| formula | space group | system | theory | remark | result |
|---|---|---|---|---|---|
| 4H-SiC | P63mc | As on Si's site next to interstitial C, 4H polytype, charge -1, on the Si site with 4 C at 1.89 to 1.90 Å | r²SCAN | - | q_Bader(Si) for one atom 2.7 Å from the defect center 2.79 e; q_Bader(Si) for one atom 2.9 Å from the defect center 2.77 e; q_Bader(Si) for one atom 3.1 Å from the defect center 2.75 e; q_Bader(Si) for one atom 3.2 Å from the defect center 2.77 e; q_Bader(C) for one atom 3.2 Å from the defect center -2.72 e; q_Bader(C) for one atom 3.3 Å from the defect center -2.72 e |
| bare Mo(110) slab | - | reaction Mo(CO)6 → Mo(CO)5* + CO* at a full inhibitor layer of benzotriazole (bound by benzotriazole → C6H5N3*; 2.0 per nm²), 1.54 nm² of surface per supercell | rev-vdW-DF2//r2SCAN+rVV10 | not checked against measurements; the inhibitors move aside, over an unknown barrier | reaction energy from the separated reactants to the adsorbed products -1.60 eV |
| V_O defect in the TaN(001)–a-HfO2–TaN(001) sandwich | - | within the amorphous HfO2 layer, d = 5.7 Å from the electrode's outermost plane, interface 1, 4 Hf neighbours, 8.0×10¹³ cm^-2 | r²SCAN | one site in one model | charge state at the electrode Fermi level 0.00 e; Bader electron transfer from the defect to the electrode 0.01; nearest Hf-Hf distance spanning the vacancy 3.21 angstrom |
| dangling bond of Si3≡Si• type near the Si(001)/SiO2 interface | - | 0.7 Å into the Si from interface 2, total charge +1, reaction: Si-H + H on an anion → bare Si + H2 | HISS | one path at one site in one model; an end point may not be fully relaxed; the same calculation in HSE06 missed its lab check | reverse energy barrier 0.33 eV |
| HfO2 (amorphous, 6.7 surface OH per nm²) | - | surface Hf atom (bonded to 6 O, and to F of the adsorbate; 3.1 Å below the adsorbate-free surface's top heavy atom) beside reacted XeF2 (split into Xe (with no bond to the surface) and 2 × F (on Hf)), θ = 0.84 nm⁻² | r2SCAN on r2SCAN+rVV10 geometries | one small patch, and a learned potential made the glass; other products may be lower | Bader charge on Hf in the ground state 2.69 e; Bader charge on core-ionised Hf, counting the hole's positive charge 2.85 e |
| gaseous Li(allyl) | - | name: (allyl)lithium | ωB97M-V//ωB97X-D3(BJ) | not checked against measurements | IE_v 6.90 eV; IE_ad 6.49 eV |
| polar orthorhombic (Pca21) ZrO2 with Y on 6.25% of the cation sites and compensating vacancies on 1.56% of the O sites | - | (001) film at +3% biaxial strain, one quasi-random Zr30Y2O63 cell, uniform polarization reversal with oxygen crossing the cation planes, through Pbcm | GGA-PBEsol | the same calculation in r2SCAN+rVV10 missed its lab check; real films switch at far lower fields | intrinsic switching field from the maximum slope of the energy path, forward 14.8 MV/cm; backward intrinsic coercive field (maximum-slope estimate from the switching path) 14.0 MV/cm |
| reaction Ru(acac)3(g) + 6 Al(C2H5)3(g) → RuAl6(s) + 3 CH3CHCHC(CH3)O(g) + 27/2 C2H4(g) + 9/2 C2H6(g) + 3 H2O(g) | - | acac: acetylacetonate | rev-vdW-DF2 | this method missed its lab check, putting depositions too far uphill | E_elec(products) − E_elec(reactants) 5.47 eV; free energy change of the reaction at 200 °C, 1 bar of each gas -6.52 eV; free energy change of the reaction at 300 °C, 1 bar of each gas -8.83 eV; free energy change of the reaction at 400 °C, 1 bar of each gas -11.10 eV |
| pristine CoSi2(111) terminated by a complete Si–Co–Si triple layer | - | C atom (in C3H10AlN; bonded to 3 H and N; one of 3 alike) of reacted AlH3(NMe3) (split into C3H11AlN (on Co and Si) and H (on Co)), θ = 0.91 nm⁻² | PBEsol ΔSCF on r2SCAN+rVV10 geometries | not checked against measurements; other products may be lower; the hole is probably overscreened in this small cell | core-level C 1s binding-energy shift (relative to C bonded to 3 H and N in gaseous AlH3(NMe3), after adding the adsorbate-free surface's work function) -0.16 eV |
| crystalline silicon (Fd-3m) with 2.3×10²⁰ cm⁻³ of aluminum impurities occupying 0.463% of the lattice sites | - | ordered doping, neutral -43m-symmetry centers, lattice parameters constrained to those of the undoped r2SCAN crystal | r²SCAN | not checked against measurements | average Al nearest-neighbor distance 2.418 angstrom; displacement of the Al atom from its ideal lattice site 0.00 angstrom; mean NN distance dNN of the replaced atom (undoped host) 2.357 angstrom |
| beta-Si3N4 | #176 | O interstitial defect (O(i)), total magnetization (μB): 1 for q = -1, 0 for q = -2 | r²SCAN | one charge is never the lowest (negative U); this method missed its lab check | E(2−/−) - E_VBM 1.81 eV; E_CBM - E(2−/−) 3.18 eV |
| isolated neutral Al–Ba diatomic system | - | lowest electronic state found, unrestricted calculation | scalar-relativistic r2SCAN | - | expectation value of S² at a separation of 2 Å 0.78; expectation value of S² at a separation of 2.2 Å 0.78; expectation value of S² at a separation of 2.4 Å 3.76; expectation value of S² at a separation of 2.6 Å 3.75 |
| Ag | #225 | vacancy-mediated jump of one Pt solute atom into an adjacent vacant Ag site, d = 2.9 Å, Δ(x, y, z) = (0, 0.5, 0.5) in fractional coordinates | RPBE + a wind-force scattering model | the same calculation in r2SCAN missed its lab check | wind effective valence times resistivity, K, with the current parallel to the atomic jump (negative sign for a wind force along the electron flow) -241 μΩ-cm |
| CuAu3 | #221 | no grain boundaries, completely diffuse surface scattering, orientation average | r2SCAN + a Boltzmann size-effect model | not checked against measurements; its bulk resistivity comes from a calculation that missed its lab check | electrical resistivity at T = 295 K for a square cross-section interconnect line with 5 nm width 25.2 μΩ-cm; electrical resistivity at T = 295 K for a square cross-section interconnect line with 10 nm width 15.2 μΩ-cm; electrical resistivity at T = 295 K for a square cross-section interconnect line with 20 nm width 9.99 μΩ-cm; electrical resistivity at T = 295 K for a square cross-section interconnect line with 50 nm width 6.86 μΩ-cm |
| gas-phase dissociative ionization e⁻ + GaMeBr2 → GaBr2 + CH3⁺ + 2 e⁻ | - | - | PBE0-D3(BJ)//ωB97X-D3(BJ) | not checked against measurements | thermodynamic threshold (T = 0 K) 13.00 eV |
| AuTe2I | #51 | crystal structure from r²SCAN, cell edges b, c, a in order of increasing length | r2SCAN + Boltzmann transport with a constant relaxation time | this method missed its lab check on Hall coefficients for a constant mean free path; without dispersion, so weakly bound layers or chains may lie too far apart; its Fermi surface is small, so slight doping could change this greatly; so anisotropic that a polycrystal's value can lie far from the mean | ordinary RH (B ∥ a, B → 0, 295 K) 142 ×10⁻¹⁰ m³/C; ordinary RH (B ∥ b, B → 0, 295 K) -545 ×10⁻¹⁰ m³/C; weak-field ordinary Hall constant at 295 K for a c-axis field (positive if hole-like) -130 ×10⁻¹⁰ m³/C; direction-averaged ordinary low-field Hall coefficient RH at 295 K (negative for electrons) -178 ×10⁻¹⁰ m³/C |
| amorphous ternary oxide containing gallium and zinc in a mole ratio of 1 to 2 | - | H atom (neighbours Zn at 1.62 Å (which has 4 O), Zn at 1.69 Å (3 O); nearest O at 2.20 and 2.65 Å) at interstitial H (charge 0; as H on metal; nearest metals Zn at 1.6 Å, Zn at 1.7 Å, Ga at 2.6 Å, Zn at 2.7 Å and Zn at 2.9 Å) | r²SCAN | a learned potential made the glass; the structure isn't a minimum in HSE06; this form is never the stable one in HSE06 | isotropic ¹H HFCC 284 MHz; A_min(¹H) (hyperfine principal value of smallest magnitude) 283 MHz; ¹H A-tensor principal value (middle by absolute value) 284 MHz; largest-magnitude principal value of the ¹H hyperfine tensor 286 MHz |
| the gas-phase dissociative ionization e⁻ + Ru(O)H → RuO⁺ + H + 2 e⁻ | - | - | PBE0-D3(BJ)//ωB97X-D3(BJ) | not checked against measurements; a ground state's spin is unsure | thermodynamic threshold (T = 0 K) 11.48 eV |
| bilayer of α-In2Se3 (fourfold side down) on α-In2Se3 (fourfold side up) in AcBbA BaAcB stacking | - | atomic planes listed from the bottom, A/B/C for anions and a/b/c for cations | HSE06 on r2SCAN+rVV10 geometries | not checked against measurements | valence-band maximum (VBM) aligned to the vacuum above the slab (at a fraction 0.30 of the Γ→M line) -6.954 eV; layer 1 contribution to the VBM (layers counted from the bottom) 50 %; layer 2 contribution to the VBM (layers counted from the bottom) 50 %; conduction band edge at Γ with respect to the vacuum level above the slab -5.666 eV; contribution of layer 1 from the bottom to the conduction band minimum 50 %; contribution of layer 2 from the bottom to the conduction band minimum 50 % |
| H-containing amorphous SiBCN (8 at.% H, simulated as Si28B24N54C8H10) | - | reaction Si-C + HBr → Si-Br + H-C of one molecule with one Si-C bond, one typical bond, r = 1.96 Å, θ(Si–C–X) = 80°/108°/134°, nearest neighbors of attacked Si: 3 N and 1 C, of leaving C: 1 B and 3 Si | PBE0-D3(BJ) on r2SCAN+rVV10 geometries | the glass is a bond-switching model; this glass's gap and easiest reactions may be those of defects | calculated zone-centre energy gap of the cell prior to the molecule's arrival 4.09 eV |
| nitrogen adatom on the (111) surface of rhodium | - | - | rev-vdW-DF2 | - | net QTAIM charge on the adsorbate -0.68 e; work function change upon adsorption at one adsorbate per 1.01 nm² 0.07 eV; highest adsorbate normal-mode frequency (harmonic approximation) 517 1/cm |
| bare Cu(111) slab | - | reaction AlMe2(OiPr) → AlMe(OiPr)* + Me* (AlMe2(OiPr) = isopropoxodimethylaluminium), 0.88 nm² of surface per supercell | rev-vdW-DF2//r2SCAN+rVV10 | r2SCAN+rVV10 missed its lab check on barriers | transition-state energy relative to the adsorbed state 0.40 eV; transition-state energy referenced to the reactants at infinite separation -0.74 eV |
| Ni2Si | #62 | C(i) diffusion | r2SCAN+rVV10 on rescaled r2SCAN geometries | not checked against measurements | migration energy for three-dimensional diffusion excluding zero-point energy 1.47 eV; 3D diffusion barrier with r2SCAN zero-point correction 1.44 eV |
| one Al adatom on free-standing monolayer 1H-MoS2 with one Mo replaced by Nb | - | - | RPBE on r2SCAN+rVV10 geometries | not checked against measurements | through-plane migration barrier across the sheet from the landing site 5.21 eV |